DFT results

Task: estimate the r2SCAN result for Br1 Hg1 P1 Sr1 (Pmm2) (+2% uniaxial strain along [001]).
Answer: computed bandgap 1.11 eV

Task: estimate the RPBE result for Ge2 Sn1 (P-6m2) (remark: doubtful: it includes the strain energy of another functional's geometry).
Answer: formation energy 0.07 eV atom⁻¹

Task: estimate the PBE+D4 result for CdI2-type MgI2 (P-3m1).
Answer: computed E_g (direct) 3.741 eV

Task: estimate the RPBE result for Re2N (P63/mmc).
Answer: computed bandgap 0.00 eV

Q: What does PBE give for Au2 Ge2 S5 (P-3m1) (remark: doubtful)?
A: The density of states within about 0.2 eV of the Fermi energy is 0.528 states/eV per atom.

Task: estimate the MACE-MPA-0 (machine-learned potential) result for Fe1 Ni6 Pt1 (P4/mmm) (+3% uniaxial strain along [100]).
Answer: average volume per atom 11.8 Å3/atom

Task: estimate the PBEsol result for TiO2 (P3221) (+0.75% biaxial strain in the (0001) plane).
Answer: lattice parameter a 5.755 Å, length of lattice vector c 6.211 Å, density 2.233 g/cc, mean nearest-neighbour distance 1.810 Å, shortest Ti–X distance (X in the first shell) 1.810 Å and d_max from Ti to its first coordination shell 1.810 Å
In the lab, unstrained TiO2 (rutile, P42/mnm) shows a density of 4.2 g/cm³ (specific gravity).

Q: What does WC give for As1 Co1 Pd1 Sb1 (Pmm2)?
A: The density of states within about 0.2 eV of the Fermi energy is 0.601 states/eV per atom.